Computed values

[r2SCAN+rVV10, from the Fermi surface] rock-salt YS (Fm-3m): mean plasma energy ħω_p = 6.99 eV
[r2SCAN, without spin-orbit coupling, over all directions] ScInTe3 (Cmc21): effective mass of electrons = 0.50 m₀
[r2SCAN+rVV10] Sc3Bi2Te (P63/mmc): E_form = -1.03 eV atom⁻¹
[r2SCAN+rVV10] hexagonal InGaO3 (P63/mmc): D_calc = 6.74 g cm⁻³, energy relative to competing phases = -5 meV/atom, cohesion energy = 4.85 eV atom⁻¹
[r2SCANh] HgSO4 (Pmn21): total (electronic + ionic) dielectric constant = 11.4
[DFT (r2SCAN)] Er3Pd8Sb4 (Fm-3m), (311) slab: surface energy per unit area = 1.19 J/m²
[r2SCAN with independent particles and HSE06's gap, at long wavelengths] Ca2Hf3O8 (C2/m), gap: HSE06, wavelength: 589, thickness: 500: zero-frequency IPA refractive index n(0) = 1.88, IPA birefringence Δn(0) in the static limit = 0.083
[the Boltzmann equation for a metal (on r2SCAN's electron-phonon coupling, with PBEsol's spin-orbit correction)] Ta4Ru (R-3m), spin-orbit: if heavy: phonon-limited electrical resistivity at 300 K (r2SCAN, including any spin-orbit correction) = 12.91 uOhm cm, r2SCAN electron-phonon resistivity at 300 K in the lowest-resistivity direction, including any SOC correction = 11.67 uOhm cm, maximum-to-minimum directional resistivity ratio from r2SCAN with any spin-orbit coupling correction = 1.41, electron MFP at 300 K (r²SCAN, incl. SOC correction if any) = 10.7 nm, Drude relaxation time at 300 K = 14.87 fs, r2SCAN square-wire resistivity ρ (w = 8 nm, T = 300 K, any SOC correction included) = 25.0 uOhm cm